{"formula": "bare Mo(110) vs. amorphous Si3N4, NH2 and NH densities 4.3 and 4.3 nm⁻²", "case": "initial uptake of MoCl5 after the inhibitor acetylacetone (enol) (100 Pa; a full layer wherever it stays), precursor pressure at the surface 10 Pa", "xc": "transition-state theory on optB88-vdW//r²SCAN+rVV10 (no better than guessing on published processes)", "remark": "r2SCAN+rVV10 missed its lab check on sticking probabilities; first steps on ideal surfaces, not a film's selectivity; one patch of a glass that a learned potential made; the limits are for a further step that takes 1 s or no time; the slab has a lower form; this approach missed its lab check on selectivity; uptake on Mo(110) is rough; uptake on Si3N4 may be too high", "log10 uptake-rate ratio, Mo(110) over Si3N4, at 250 °C (lower bound)": 25.6, "log10 uptake-rate ratio, Mo(110) over Si3N4, at 400 °C (lower bound)": 17.2, "log10 uptake-rate ratio, Mo(110) over Si3N4, at 550 °C (lower bound)": 11.8, "orders of magnitude by which uptake on Mo(110) is faster than on Si3N4 at 250 °C, upper limit": 52.2, "orders of magnitude by which uptake on Mo(110) is faster than on Si3N4 at 400 °C, upper limit": 40.3, "orders of magnitude by which uptake on Mo(110) is faster than on Si3N4 at 550 °C, upper limit": 33.1}